Calculated properties

Calculations on EuPdSi in No. 198 with DFT (r2SCAN) yield an electrons per atom (filled shells, Si 3p) of 2.8 and a band centre from the Fermi level (filled shells, Si 3p) of -2.72 eV.

With DFT (r2SCAN), we obtain for FeCo4 in C2/m a states at the Fermi level of 0.77 per eV per atom.

With r²SCAN+rVV10 shifted to the HSE06 gap, we obtain for PtP2S6 in No. 146 a refractive index at long wavelengths of 2.98, an electronic permittivity of 8.86, a refractive index at 589 nm of 3.80, a birefringence at long wavelengths of 0.459, a birefringence at 589 nm of 0.840 and an onset of direct absorption at 1 per μm of 2.22 eV.

Calculations on CsBe4(BO3)3 in Pnma with DFT (r2SCAN) yield a shear modulus of 52.6 GPa, a Young's modulus of 130 GPa, a Poisson ratio of 0.24, a density of 3.17 g/cm³, a hydrostatic bulk modulus of 73.8 GPa and a universal anisotropy index of 1.5. Measurements on it find a density of 3.176 g/cm³ (calculated from X-ray cell, X-ray diffraction).

Calculations on Li4BiInO6 in No. 5 with r²SCAN shifted to the HSE06 gap yield an onset of direct absorption at 1 per μm of 3.71 eV, a calculated onset above band gap of 0.30 eV, an onset of direct absorption at 10 per μm of 4.16 eV, a direct absorption at 589 nm of 0.00 per μm and an efficiency of an ideal solar cell 0.5 μm thick by direct absorption of 0.5 %.

Calculations on C4H6AgN3 in No. 122 with r²SCAN+rVV10 yield a gap slope with pressure of -190 meV/GPa, a calculated gap slope with log volume of 3.65 eV, a calculated least direct gap slope with log volume of 1.62 eV and a hydrostatic bulk modulus of 19.2 GPa.

With DFT (r2SCAN), we obtain for Ni5Zn2Ge in No. 139 a states at the Fermi level of 0.53 per eV per atom.

Calculations on Y8GeTe4S3 in No. 166 with r²SCAN+rVV10 yield an absorption of a small sphere in water (400 to 700 nm) of 21 μm²/μm³ and an absorption of a small sphere in water (700 to 1350 nm) of 12 μm²/μm³.

Calculations on ScAgAl in No. 187 with DFT (r2SCAN) yield a unscreened plasma energy of free electrons of 4.87 eV, a least unscreened plasma energy over polarisations of 4.03 eV, a lowest plasmon of 12.54 eV, a plasmonic quality −ε1/ε2 at 633 nm of 0.49, a sunlight absorbed by an opaque piece of 42 % and a daylight through a 10 nm film of 37 %.

Calculations on LiYCu2P2 in P-3m1 with DFT (r2SCAN) yield a mean Bader basin volume (Li) of 3.1 Å³, a mean Bader basin volume (Y) of 14.6 Å³, a mean Bader basin volume (Cu) of 13.7 Å³ and a mean Bader basin volume (P) of 22.4 Å³.

With DFT (r2SCAN), we obtain for Ta5Mn4Pd in No. 123 a plasma frequency of 3.22 eV, a rms Fermi velocity of 4.31 ×10⁵ m/s, a resistivity times mean free path of 22.2 ×10⁻¹⁶ Ω m², a lowest plasma frequency of 2.07 eV, a highest plasma frequency of 3.67 eV and a resistivity times mean free path along best axis of 17.1 ×10⁻¹⁶ Ω m².

With DFT (r2SCAN), we obtain for ordered W0.5Mo0.5Rh3 in No. 187 an absorption of a small sphere in water (400 to 700 nm) of 5.3 μm²/μm³ and an absorption of a small sphere in water (700 to 1350 nm) of 2.5 μm²/μm³.

With DFT (r2SCAN), we obtain for Sr2CuAu6Sn in No. 12 a mean interband ε2 from 800 to 2500 nm of 38.

With DFT (r2SCAN), we obtain for Ti2VCu in P4/mmm an interband ε2 (0.5 eV) of 77, an interband ε2 (0.75 eV) of 48, an interband ε2 (1 eV) of 28, an interband ε2 (1.25 eV) of 21, an interband ε2 (1.5 eV) of 22 and an interband ε2 (2 eV) of 20.

Calculations on YB in No. 166 with r²SCAN+rVV10 yield an interband ε2 (3 eV) of 6.6 and an interband ε2 (5 eV) of 5.3.

With hybrid DFT (HSE06), we obtain for Ba2CuWO6 in I4/mmm a sizes of the largest moments within atomic spheres (Cu) of 0.78 μB.

With DFT (r2SCAN), we obtain for ScNi5 in Cmmm a states at the Fermi level per eV per atom of its element (Sc 3d) of 0.18 and a states at the Fermi level per eV per atom of its element (Ni 3d) of 0.73.

With hybrid DFT (HSE06), we obtain for Tl3InBr4 in No. 139 a calculated band gap of 1.98 eV.

Calculations on SrPd2Pt3 in No. 191 with DFT (r2SCAN) yield an electrons per atom (filled shells, Pd 4d) of 9.3, a band centre from the Fermi level (filled shells, Pd 4d) of -2.70 eV, an electrons per atom (filled shells, Pt 5d) of 9.0 and a band centre from the Fermi level (filled shells, Pt 5d) of -3.06 eV.

With DFT (r2SCAN), we obtain for NaHg6F12 in R-3 a states at Fermi level with spin-orbit coupling of 0.08 per eV per atom.

Calculations on Nowotny chimney-ladder Tc4Si7 with DFT (r2SCAN) yield a volume of 13.5 Å³/atom.

Calculations on the 99Ru nuclear gamma resonance (NGR) spectrum of TlRu(HF2)F4 in No. 1 with DFT (r2SCAN) yield an isomer shift against Ru metal (Ru) of -0.37 mm/s, a quadrupole coupling (Ru) of -1.19 mm/s, a field gradient Vzz (Ru) of -15.3 ×10²¹ V/m² and a field gradient's asymmetry (Ru) of 0.74.

With DFT (r2SCAN), we obtain for La5ScAg6 in No. 71 an absorption of a small sphere in water (400 to 700 nm) of 26 μm²/μm³ and an absorption of a small sphere in water (700 to 1350 nm) of 7.2 μm²/μm³.

With r²SCAN+U, we obtain for CsRb2NpBr6 in P21/c a net moment of 0.40 μB/atom.